| Compound | Symmetry | Case | Theory | Remark | Result |
|---|---|---|---|---|---|
| alpha-Al<sub>2</sub>O<sub>3</sub> | - | nitrogen interstitial defect (N<sub>i</sub>), μ<sub>tot</sub>(q = +2) = 1 μB, μ<sub>tot</sub>(q = +1) = 2 μB | HSE06 | the same atoms are lower as another defect; one vibration describes it poorly; from an extrapolated curve; such barriers missed their lab check, and real ones can be far lower | classical electron capture barrier at charge +2 from the configuration coordinate diagram 0.00 eV |
| non-crystalline In-Zn oxide of metal composition In:Zn = 2:1 | - | O atom (bonded to 4 In; 2.76 Å from the defect) at interstitial H (charge -1; as H on metal; nearest metals Zn at 1.7 Å, In at 2.0 Å, Zn at 2.5 Å, In at 3.1 Å and In at 3.3 Å) | HSE06 on r2SCAN geometries | such values missed their lab check; a learned potential made the glass; usually not the lowest form at this charge; includes a lasting rearrangement of the glass | electric quadrupole coupling constant C_Q of the O-17 nucleus 2.22 MHz |
| BaF<sub>2</sub>(111) surface | - | reaction Ba(PMe3)* + 2 F* → Ba vacancy + BaF2(PMe3)(g) at a top Ba atom (originally bonded to 7 F), A = 1.48 nm² per surface cell | HSE06-D3(BJ)//r2SCAN+rVV10 | not checked against measurements | energy cost of releasing the etch product from the surface into the gas phase 5.89 eV |
| Ni(CO)<sub>4</sub>* → Ni(CO)<sub>3</sub>* + CO* step on a mixed Al/Ni-terminated NiAl(110) slab carrying 5.3 co-adsorbed CH<sub>3</sub> per nm² | - | lateral cell area: 0.94 nm² | harmonic transition-state theory on r2SCAN+rVV10//rev-vdW-DF2 | the same calculation in rev-vdW-DF2 missed its lab check on clean surfaces' barriers; may be too fast, as any rise to the separated fragments isn't counted | log10 k<sub>f</sub>(200 °C) in s⁻¹ 10.2 |
| Ge(100)-(2×1):H with H–Ge–Ge–H dimers | - | F atom (bonded to Ge of the surface) of reacted NF3 (split into F2N (on Ge) and F (on Ge)), surface coverage 0.78 nm⁻² | r2SCAN ΔSCF on r2SCAN+rVV10 geometries | other products may be lower | F 1s core-level binding energy (CLBE, from the surface's pre-adsorption vacuum level, aligned to one measured peak) 688.90 eV |
| Co | P6<sub>3</sub>/mmc | substrate-free layer, 1.19 nm thick, parallel to the (0001) plane, 6 atomic planes, ordered array of 9.6 Cl adatoms per nm² on the upper surface | PBEsol | this method missed its lab check on elements' work functions | (Φ<sub>top</sub> + Φ<sub>bottom</sub>)/2 4.86 eV |
| bilayer of H-MoSTe (S-Mo-Te from the bottom) on H-MoSTe (Te-Mo-S from the bottom) in AbA AcA stacking | - | stacking sequence read from the bottom up, capital letters denote anions | HSE06-D3(BJ) on r2SCAN+rVV10 geometries | not checked against measurements; sensitive to the layer spacing, which this method didn't relax | total energy minus that of the AbA BaB stacking sequence 119.34 meV per unit cell |
| reactant complex of the gas-phase oxidative addition MoCp(CO)(NO) + HBr → MoHCpBr(CO)(NO) | - | multiplicity = 1 | ωB97M-V//ωB97X-D3(BJ) (ωB97X-V for some structures) | not checked against measurements | relative enthalpy ΔH at 298 K (isolated reactants taken as zero) -78.3 kJ/mol |
| Mo-O bond breaking by Cl⁻(aq) in MoO<sub>3</sub> modeled as a MoO<sub>2</sub>(OH)-OMoO<sub>2</sub>OH cluster | - | 3 added explicit waters, c(etchant) = 1 mol/L, via initial addition of the new group to the metal | r2SCAN-D4/SMD//B3LYP-D4 | this method missed its lab check; the change with temperature is unreliable; the vibrations don't confirm a saddle; the metal has fewer neighbors than in many solids, so may react far more easily than its film; the metal may hold too few waters; ωB97M-V's barriers on metals are below measured ones; forms with a further bridge, which can be much lower, were left out | log₁₀(k<sub>TST</sub>/s⁻¹) per bond (80 °C, [etchant] = 1 M) 8.5 |
| SiIOCH(CH<sub>3</sub>)<sub>2</sub>* → CH<sub>3</sub>CH(CH<sub>3</sub>)O* + SiI* on Si/Ti-terminated Ti<sub>5</sub>Si<sub>3</sub>(0001) | - | - | harmonic transition-state theory on r2SCAN+rVV10//rev-vdW-DF2 | the same calculation in rev-vdW-DF2 missed its lab check on barriers; run without spin, with rev-vdW-DF2's change with spin added; the program warned about an electronic state; the barrier may be too low, as DFT didn't follow the whole path | log10 k<sub>f</sub>(200 °C) in s⁻¹ 6.4; log10 k<sub>f</sub>(300 °C) in s⁻¹ 7.6; log10 k<sub>f</sub>(400 °C) in s⁻¹ 8.4; log10 of the site-normalized backward rate constant in s⁻¹ at unit coverages, 300 °C 0.3 |
| Zn at the Σ3 (112)[1-10] symmetric tilt grain boundary in fcc Rh | - | one solute atom per 0.71 nm² | r2SCAN | only its sign was checked against measurements | solute-induced change in the work of separation per solute atom in the Rice-Wang model, solute staying where cleavage leaves it (negative = embrittling) -0.45 eV; change in work of separation per unit area (solute left in its as-cleaved position) -0.10 J m⁻² |
| SiH<sub>2</sub>(SiH<sub>2</sub>)<sub>5</sub> + HF<sub>2</sub>⁻ reaction in water (Si-Si cleavage at SiH<sub>2</sub>-SiH<sub>2</sub>, ring cluster model of a-Si) | - | 3 additional explicit water molecules, 1 M etchant, associative mechanism | ωB97M-V/SMD//B3LYP-D4 | this method missed its lab check | E<sub>elec</sub>(RC) rel. to isolated reactants -23.6 kJ/mol; electronic energy of TS1 (Si–F bond formation and 2 H transfers) relative to the separated reactants 12.1 kJ/mol; first-intermediate (adduct) electronic energy relative to the free reactants -2.4 kJ/mol; electronic energy of the bond-cleaved second intermediate (new substituent at the center) measured from the reactants at infinite separation 27.9 kJ/mol; ΔE(TS3) vs. separated reactants (2 H transfers) 50.5 kJ/mol; E<sub>el</sub>(product complex) − E<sub>el</sub>(separated reactants) -114.0 kJ/mol |
| P-4m2 phase of InAlP<sub>2</sub> with carbon substituted for 6.25% of its aluminum atoms (6.8×10²⁰ dopants per cm³) | - | ordered alloy, neutral dopant supercell, cell not relaxed after doping (undoped r2SCAN lattice), m site, no spin-orbit | LAK on r2SCAN geometries | not checked against measurements; another form is close in energy, and other methods may prefer it | energy of the conduction valley at 0.21 along Γ→Z above the CBM, undoped host 0.137 eV; shift on doping of the conduction valley located 0.21 of the way from Γ to Z relative to the conduction band minimum 0.035 eV; height of the R conduction valley above the conduction band minimum, undoped host 0.323 eV; shift on doping of the R conduction valley relative to the conduction band minimum -0.202 eV |
| TiN(111), with a full layer of NH in the places of the next N | - | surface Ti atom (bonded to 3 N, and to N of the adsorbate; 0.7 Å above the adsorbate-free surface's top heavy atom) beside intact adsorbed NH2, coverage 1.08 per nm² | PBEsol ΔSCF on r2SCAN+rVV10 geometries | its lab check passed, but had no case like this; an idealized termination; at best metastable, as a reacted form is lower; a bond of the surface opens | Ti 2p3/2 relative binding energy (substrate line set to zero) 0.65 eV |
| AuAl<sub>2</sub> | Fm-3m | beryllium diffusion via vacancies, occupying the Al lattice site, associated with a missing Al atom | optB86b-vdW on r2SCAN geometries | not checked against measurements | vacancy–solute binding energy, positive for attraction 0.01 eV |
| MgO | - | gallium–gallium complex (Ga<sub>Mg</sub>–Ga<sub>Mg</sub>), charge +1, spin 1/2, about C2v symmetry, nucleus: Mg with 6 O at 2.05 to 2.13 Å, 4.32 Å from the atom with the most spin, mean of 2 alike | r2SCAN on HSE06 geometries | this charge is never the stable one | ²⁵Mg quadrupolar coupling constant C<sub>Q</sub> -3.07 MHz; Voronoi spin population of the atom 0.009 electrons |
| 4H-SiC | P6<sub>3</sub>mc | vacancy–scandium complex (V<sub>Si</sub>–Sc<sub>Si</sub>), Si(h) and Si(k) sites, total magnetization 3 μ_B (q = -2) and 2 μ_B (q = -3) | DD-r2SCAN | the same atoms are lower as another defect; the spin is unsure; the pair isn't bound at some charges; such values missed their lab check | photoluminescence linewidth at 0 K for recombination of a valence-band hole with the defect in charge state -3 0.30 eV |
| β-Si3N4(0001) with 6.0 NH2 and 6.0 NH per nm² | - | reaction B-N-H* + SiH2Cl2 → B-N-SiH2Cl* + HCl (next cycle's ligand exchange; following N-H* + BCl3 → N-BCl2* + HCl and then N-BCl2* + NH3 → N-BCl(NH2)* + HCl and then N-BCl(NH2)* + NH3 → N-B(NH2)2* + HCl; the grafted B is bonded to one NH of the surface), 1.50 nm² cell | rev-vdW-DF2//r2SCAN+rVV10 | not checked against measurements | pre-reaction adsorption energy (negative = energetically favorable) -0.63 eV; energy of reaction ΔE<sub>r</sub> (reactants and products both separated) 0.27 eV; energy of reaction ΔE<sub>r</sub> at the most favourable site studied (reactants and products both separated) 0.12 eV; net energy change for adsorption plus surface reaction, starting from separated reactants and excluding product desorption -0.86 eV; desorption energy of the gaseous byproduct 1.12 eV |
| A-type La<sub>2</sub>O<sub>3</sub> | - | vacancy–aluminum complex (V<sub>O</sub>–Al<sub>La</sub>), charge state +2, on the O site with 6 La neighbors at 2.73 Å and the O site with 4 La neighbors at 2.37–2.45 Å | r2SCAN | - | Q_O (Bader, single atom at r = 1.5 Å from the defect centre) -1.39 e; Q_La (Bader, single atom at r = 2.0 Å from the defect centre) 2.10 e; Q_La (Bader, single atom at r = 2.3 Å from the defect centre) 2.10 e; Q_O (Bader, single atom at r = 2.4 Å from the defect centre) -1.53 e; Q_La (Bader, single atom at r = 2.9 Å from the defect centre) 2.06 e; Q_O (Bader, single atom at r = 3.2 Å from the defect centre) -1.53 e |
| amorphous multicomponent oxide with In, Ga and Zn cations in a mole ratio of 2:1:3 | - | O atom (bonded to 2 In, 1 Ga and 1 Zn; 3.97 Å from the defect) at an O vacancy holding two H (charge 0; as two H on metals; the missing O was bonded to 1 Ga and 3 Zn; nearest metals Zn at 1.9 Å, Zn at 2.0 Å, Zn at 2.5 Å, Ga at 3.2 Å and Zn at 3.3 Å) | r2SCAN | not checked against measurements; a learned potential made the glass; with the core hole its sign may differ | initial-state O 1s core-level binding energy shift relative to the O average in the defect-free film -0.14 eV; O 1s BE shift (initial state only, same atom, defective minus pristine) -0.21 eV |
| amorphous multicomponent oxide with In, Ga and Zn cations in a mole ratio of 10:1:1 | - | O atom (bonded to 3 In and 1 Zn; 3.96 Å from the defect) at interstitial H (charge -1; as H on metal; nearest metals In at 1.8 Å, Zn at 2.7 Å, In at 2.9 Å, In at 3.3 Å and Ga at 3.3 Å) | LAK on r2SCAN geometries | such values missed their lab check; a learned potential made the glass; the structure isn't a minimum in HSE06; usually not the lowest form at this charge; the sign means little, as η is near 1 | electric quadrupole coupling constant C_Q of the O-17 nucleus 1.10 MHz |
| rutile GeO<sub>2</sub> | P4<sub>2</sub>/mnm | cobalt at the germanium position (Co<sub>Ge</sub>), net magnetization 0 μB (q = -1), 1 μB (q = -2), metastable geometry for q = -2 | HSE06 | a lower electronic state was found; such values missed their lab check | reorganization energy in charge state -1, from the optimized geometry of charge state -2 1.09 eV; Huang–Rhys factor in charge state -1, starting from the geometry of charge state -2 15; effective vibrational energy ħΩ of the charge -1 state along the -1/-2 configuration coordinate 68 meV; reorganization energy in charge state -2, from the optimized geometry of charge state -1 1.09 eV; Huang–Rhys factor in charge state -2, starting from the geometry of charge state -1 15; effective vibrational energy ħΩ of the charge -2 state along the -1/-2 configuration coordinate 66 meV |
| bare Cu(100) | - | C atom (bonded to 3 H and N; one of 4 alike) of intact adsorbed SiMe2(NMe2)2, coverage 0.99 per nm² | RPBE ΔSCF on r2SCAN+rVV10 geometries | not checked against measurements; the hole is probably overscreened in this small cell | C 1s CLS (reference: C bonded to 3 H and N in gaseous BDMADMS, adsorbate-free surface WF added) -0.60 eV |
| the reaction Al(CH3)(Cp)* → Al(Cp)* + CH3* on Al/Cu-terminated θ-CuAl2(101) | - | - | harmonic transition-state theory on r2SCAN+rVV10//rev-vdW-DF2 | the same calculation in rev-vdW-DF2 missed its lab check on barriers | log10 k<sub>f</sub>(200 °C) in s⁻¹ 6.2; log10 k<sub>f</sub>(300 °C) in s⁻¹ 7.2; log10 k<sub>f</sub>(400 °C) in s⁻¹ 7.9; log10 of the site-normalized backward rate constant in s⁻¹ at unit coverages, 300 °C 6.2 |